First-principles data

r2SCAN gives TaNbN₂ [Pmma] a N(E) within ~0.4 eV of E_F of 0.159 states/eV per atom.

PBEsol predicts that a neutral Pt-on-S antisite defect in a sheet of PtSSe (calculated in a cell of 36 atoms) has an out-of-plane distance between the outermost atoms of 2.777 Å, an avg. 1NN radial relaxation around the defect (+ outward, − inward) of 0.015 Å and a largest displacement magnitude among host-lattice atoms of 0.029 Å.

SevenNet-l3i5 (machine-learned potential) predicts that ZnGaAlO₄ [Imma] has an E_f of -2.2 eV per atom.

LDA predicts that rock-salt rubidium fluoride has a theoretical max. energy gap near E_F of 5.152 eV and a theoretical occupied-unoccupied gap of 5.152 eV. Measurements on it find a band gap of 10.3 eV (NaCl structure).